| Compound | Symmetry | System | Theory | Remark | Result |
|---|---|---|---|---|---|
| titanium | #194 | I1 stacking fault on (0001) | PBEsol on r2SCAN geometries | not checked against measurements | fault energy 181 mJ/m² |
| the intrinsic stacking fault on (111) in a random fcc Cu0.917Al0.083 alloy | - | without segregation | PBEsol on r2SCAN geometries | the same calculation in r2SCAN missed its lab check | fault energy 2.3 mJ/m² |
| cadmium sulphide | #216 | three-layer (111) twin lamella, for the two interfaces together | r²SCAN | not checked against measurements | fault energy -11.6 mJ/m²; fault energy before relaxation -11.6 mJ/m² |
| indium arsenide | #216 | (111) coherent twin boundary, rotation twin, electron density of 10×10²⁰ /cm³ in the conduction band | r²SCAN | not checked against measurements | fault energy 22.7 mJ/m² |
| scandium trialuminide | #221 | superlattice intrinsic stacking fault (SISF) on (111), 1/3[-1-12] translation across the fault plane | LDA on r2SCAN geometries | the same calculation in r2SCAN missed its lab check | fault energy 259 mJ/m² |
| zinc selenide | #216 | three-layer (111) twin lamella, for the two interfaces together | HSE06 on r2SCAN geometries | not checked against measurements | fault energy 12.7 mJ/m² |
| GaP | F-43m | intrinsic stacking fault on (111), with 2×10²⁰ free holes per cm³ | r²SCAN | not checked against measurements | fault energy 46.0 mJ/m² |
| cadmium | #194 | cubic stacking inclusion, four layers thick, on (0001), for the two interfaces together | r²SCAN | not checked against measurements | fault energy 121 mJ/m²; fault energy before relaxation 121 mJ/m² |
| intrinsic fault in the (111) stacking of a random fcc Ag0.833Al0.167 alloy | - | segregation not included | PBEsol on r2SCAN geometries | the same calculation in r2SCAN missed its lab check | fault energy 0.0 mJ/m² |
| gallium arsenide | #216 | (111) intrinsic stacking fault, n-type, carrier concentration 2×10²⁰ cm⁻³ | LDA on r2SCAN geometries | not checked against measurements | fault energy 50.8 mJ/m² |
| aluminum nitride | #186 | (0001) ESF | PBEsol on r2SCAN geometries | not checked against measurements | fault energy 294 mJ/m² |
| carbon | #227 | (111) intrinsic stacking fault, n-type, carrier concentration 10×10²⁰ cm⁻³ | r²SCAN | not checked against measurements | fault energy 342 mJ/m² |